crystal, system, functional, lowest of the three vibrational frequencies of B (host atoms fixed) [cm⁻¹], intermediate frequency among the three frozen-host vibrational modes of the boron atom [cm⁻¹], vibrational wavenumber of B in the frozen host (highest of its three modes) [cm⁻¹]
subsurface interstitial B under the stepped Mo(321) surface, "1.8 B atoms/nm², most stable site up to 2.15 Å deep", rev-vdW-DF2, 578, 582, 797
subsurface interstitial B under the ferromagnetic Co(0001) surface, "2.1 B atoms/nm², most stable site 2.15 to 4.3 Å deep", rev-vdW-DF2, 657, 661, 711